DFT results

| Compound | Space group | Case | Theory | Remark | Result |
|---|---|---|---|---|---|
| monoclinic ZrO2 | - | F substituting for O (F(O)), charge 0, spin 1/2, on the O site with 3 Zr at a mean 2.09 Å, about C1 symmetry, nucleus: Zr with 6 O at 2.09 to 2.29 Å and 1 F at 2.22 Å, with the most spin | r2SCAN on HSE06 geometries | not checked against measurements | quadrupolar coupling constant of ⁹¹Zr -23.1 MHz |
| ordered Hf0.5Zr0.5O2 | #7 | Al substituting for Zr (Al(Zr)), polar orthorhombic phase, Hf and Zr in alternate (001) planes, charge +1, spin 1, about C1 symmetry, nucleus: Zr with 7 O at 2.00 to 2.51 Å, 2.51 Å from the atom with the most spin | DD-PBE0 on HSE06 geometries | a lower, rearranged state exists | quadrupolar coupling constant of ⁹¹Zr -39.5 MHz; net unpaired spin inside the atomic Voronoi polyhedron -0.007 electrons |